crystal & space group & case & theory & remark & result \\
\hline
Cu2SiSe3 & Imm2 & Cl substituting for Se (next to 3 Cu and 1 Si), 1 in 15 & LDA & doubtful: it includes the strain energy of another functional's geometry & energy of substitution 0.3 eV \\
monoclinic Cu$_{2}$MgTiSTe$_{3}$ & Cm & - & HSE06 & - & volume 26 Å3/atom \\
orthorhombic ScAl$_{2}$ & Cmmm & neutral hydrogen in an interstitial position (H$_\text{i}$), 72-atom cell & r2SCAN & - & density of states within about 0.4 eV of the Fermi energy 0.360 states/eV per atom \\
In2GaScO6 & P1 & - & r2SCAN & - & volume 13 Å3/atom \\
orthorhombic barium chromate(001) surface & Cmcm & 15.9 Å film & r2SCAN & - & valence band maximum below the vacuum level 7.1 eV \\
vacancy-ordered double perovskite cesium hexachlorozirconate(110) surface & - & 14.6 Å film & r2SCAN & - & EA 3.5 eV \\
(110)-oriented Br$_4$Cl$_2$RuTl$_2$ surface & C2/m & 5.7 Å film & PBEsol & - & density of states within about 0.2 eV of the Fermi energy 0.642 states/eV per atom; spin polarization around the Fermi energy -90.51 %; maximum local spin moment 1.197 μB \\
Na3B20 & Cmmm & neutral B vacancy (site 4 of 6), 46-atom cell & PBEsol & - & density of states within about 0.4 eV of the Fermi energy 0.074 states/eV per atom \\